Computed values

IrCoSi2 in P21 (at the lattice parameters of IrCoGe2) was studied in GGA-PBEsol, where its mean NN distance equals 2.305 Å and its ⟨d⟩ from the Si site to its 13 NNs equals 2.748 Å.

Within GGA-PBEsol, HfO2 in Pca21 (-2.4% uniaxial strain along [010], other dimensions held) is found to have a mean NN distance of 2.032 Å, a shortest O–neighbor distance in the first coordination shell of 2.001 Å and a first-shell O bond distance (max.) of 2.192 Å.

Within GGA-PBEsol, AgCuMn2As2 in P-4m2 (at the lattice parameters of AgCuMn2P2) is found to have a mean NN distance of 2.347 Å and an avg. 1NN shell distance (As site) of 2.277 Å.

Within PBE+D3(BJ), ZrSSe in R3m (at the lattice parameters of MoSSe) is found to have a mean NN distance of 2.532 Å and a ⟨d⟩ from the Zr site to its 6 NNs of 2.565 Å.

Within r²SCAN, calcite-type FeCO3 (at the lattice parameters of MnCO3) is found to have a mean NN distance of 1.474 Å and a ⟨d⟩ from the Fe site to its 6 NNs of 2.182 Å.

Sc2Nb2AuCu in Cm (+1.5% (001) biaxial strain, out-of-plane dimension fixed) was studied in GGA-PBEsol, where its mean NN distance equals 2.740 Å, its shortest Au–neighbor distance in the first coordination shell equals 2.799 Å and its first-shell Au bond distance (max.) equals 3.261 Å.

β-SnSe in Cmcm (+1.6% strain along [001], no Poisson relaxation) was studied in rev-vdW-DF2, where its mean NN distance equals 2.736 Å, its shortest Sn–neighbor distance in the first coordination shell equals 2.736 Å and its first-shell Sn bond distance (max.) equals 3.047 Å.

Mg2TiSiO6 in R3 (-3.6% strain along [0001], no Poisson relaxation) was studied in GGA-PBEsol, where its mean NN distance equals 1.842 Å, its shortest Ti–neighbor distance in the first coordination shell equals 1.877 Å and its first-shell Ti bond distance (max.) equals 2.047 Å.

ordered Hf0.5Zr0.5O2 in P-4m2 (+1.5% (001) biaxial strain, out-of-plane dimension fixed) was studied in DFT-LDA, where its mean NN distance equals 2.075 Å, its shortest Hf–neighbor distance in the first coordination shell equals 2.069 Å and its first-shell Hf bond distance (max.) equals 2.344 Å.

Within GGA-PBEsol, a 2D sheet of GeSb2S4 (biaxial in-plane strain ε = +0.5%) is found to have a mean NN distance of 2.637 Å, a distance between the outermost atomic planes of 9.761 Å, a shortest Sb–neighbor distance in the first coordination shell of 2.641 Å and a first-shell Sb bond distance (max.) of 2.863 Å.

Ni7AuIn4 in P2/m ([100], [010] shear strain component = +1.5%) was studied in r²SCAN, where its mean NN distance equals 2.568 Å, its shortest In–neighbor distance in the first coordination shell equals 2.514 Å and its first-shell In bond distance (max.) equals 3.337 Å.

La2Zr2O7 in Fd-3m (-2.4% strain along [001], no Poisson relaxation) was studied in GGA-PBEsol, where its mean NN distance equals 2.144 Å, its shortest O–neighbor distance in the first coordination shell equals 2.082 Å and its first-shell O bond distance (max.) equals 2.307 Å.